DFT results

Q: What does WC give for Zr3SnS8 (No. 164)?
A: The density of states within about 0.4 eV of the Fermi level is 0.133 states/eV per atom.

Task: estimate the PBEsol result for InAlO3 (No. 155).
Answer: bulk modulus 201 GPa

Q: What does r2SCAN give for HfSnW2O10 (No. 6)?
A: The density is 7.616 g/cm³, the mean distance to the nearest neighbour is 1.892 Å, the lattice constant a is 6.352 Å, the lattice constant b is 3.764 Å, the lattice constant c is 7.524 Å and the β of the conventional cell is 91.51 °.

Q: What does vdW-DF-cx give for ordered Na2Se2.5S0.5 (No. 8) (remark: doubtful)?
A: The hole mass (harmonic mean over directions) is 0.442 m_e.

Task: estimate the PBE result for In16O23N (No. 1).
Answer: largest spin moment on one atom 0.874 μB

Task: estimate the LDA result for 4H-Ag.
Answer: density of states within about 0.2 eV of the Fermi level 0.268 states/eV per atom and mean Fermi velocity 13.64 10⁵ m/s

Q: What does WC give for a neutral C interstitial in CaCH2O3Cl (C2/m) (32-atom cell, from the pure elements) (remark: doubtful: it includes the strain energy of another functional's geometry)?
A: The defect formation energy is 4.1 eV.

Q: What does r2SCAN give for Si substituting for As (site 1 of 3) in B4As3Sb (Cm) (8.33% Si)?
A: The computed widest gap near the Fermi level is 0.885 eV and the computed gap between filled and empty levels is 0.000 eV.

Task: estimate the PBEsol+D3(BJ) result for a nanosheet of Ge5SiAsP5 (No. 8) (number of layers: 2) (remark: doubtful).
Answer: electron affinity 4.3 eV

Q: What does PBE give for the (010) surface of NbW4 (No. 69) (thickness t = 4.5 Å)?
A: The work function is 4.2 eV.

Q: What does PBEsol give for a nanosheet of GeSb2SeTe3?
A: The computed widest gap near the Fermi level is 0.571 eV and the computed gap between filled and empty levels is 0.571 eV.

Q: What does r2SCAN give for the (110) surface of HfCoIrSi2 (No. 67) (thickness t = 9.5 Å) (remark: doubtful)?
A: The work function is 4.7 eV.

Q: What does HSE06@PBE give for a sheet of Pb3SO6 (P21/m) (1 layer)?
A: The computed smallest direct gap is 3.846 eV.

When SnS2 (P-3m1) is measured, the electron affinity is 4.2 eV.
Task: estimate the LDA result for a sheet of 4H-SnS2 (P63mc) (2 layers).
Answer: electron affinity 5.5 eV

Task: estimate the PET-OMat-S (machine-learned potential) result for a substitutional scandium impurity at the titanium site (ScTi) (15-fold site) in Ti7Nb3Si6 (No. 189) (1/14 substitution).
Answer: substitution energy 0.1 eV

Task: estimate the PBE result for the (010) surface of ordered Hf0.25Ti0.75N (No. 12) (thickness t = 7.6 Å) (remark: doubtful: it includes the strain energy of another functional's geometry).
Answer: surface energy 2.8 J/m²

Task: estimate the PBEsol result for a substitutional cobalt impurity at the nickel site (CoNi) in Fe2Ni (No. 164) (1/9 substitution).
Answer: substitution energy -0.1 eV

Q: What does PBE give for the (100) surface of ordered Mo0.5W0.5Si2 (No. 129) (thickness t = 8.1 Å)?
A: The work function is 4.9 eV.

Task: estimate the HSE06 result for the (001) surface of Li2HOI (No. 62) (thickness t = 6.6 Å).
Answer: computed smallest direct gap 4.943 eV

Q: What does PBE give for the (10-10) surface of SnC (No. 186) (hydrogen-terminated film, 6.2 Å thick)?
A: The ionization potential is 4.6 eV.

Task: estimate the MACE-MPA-0 (machine-learned potential) result for the (110) surface of TiCo2Be (Fm-3m) (3.9 Å film).
Answer: surface energy 2.1 J/m²

Task: estimate the LDA result for a (001)-oriented film of AuGa (t ≈ 13 Å, outermost Ga atoms replaced with Zn).
Answer: density of states within about 0.2 eV of the Fermi level 0.278 states/eV per atom

Q: What does PET-MAD-S 1.6 (machine-learned potential) give for the neutral hydrogen interstitial (H_i) in HfTaN2 (No. 187) (vs. pure elements, 36 atoms/cell)?
A: The defect formation energy is 0.6 eV.

Q: What does PBEsol give for the (010) surface of ordered Ga0.5Al0.5Sb (No. 26) (thickness t = 7.5 Å)?
A: The electron affinity is 4.1 eV.